Computed values

orthorhombic ZnGa2SnN4 (Pmm2) by DFT-PBEsol -> unit cell dimension a 3.279 Å, unit cell dimension b 6.544 Å, lattice parameter c 4.630 Å, ρ 6.345 g/cm3, ⟨dNN⟩ 1.963 Å, mean bond length at the Ga site for 4-fold coordination 1.966 Å
tetragonal Rb2MnHgCl6 (I4/mmm), substitutional sulfur on the chlorine site, on 1 of 18 sublattice sites by DFT-PBEsol (remark: not the ground state) -> unit cell dimension a 7.206 Å, lattice parameter c 10.27 Å, average distance from the dopant site to its 2 nearest neighbors 2.297 Å, change in average atomic volume 0.252 %
orthorhombic LaFeO3 (Pnma), Hf substituting for La, 1 in 8 by DFT-r2SCAN -> unit cell dimension a 5.627 Å, unit cell dimension b 7.851 Å, lattice parameter c 5.508 Å, average distance from the dopant site to its 12 nearest neighbors 2.607 Å, change in average atomic volume -1.038 %
ThCr2Si2-type SmCo2Si2 by DFT-PBEsol -> unit cell dimension a 3.856 Å, lattice parameter c 9.918 Å, ρ 7.307 g/cm3, ⟨dNN⟩ 2.408 Å, shortest interatomic distance d_min 2.253 Å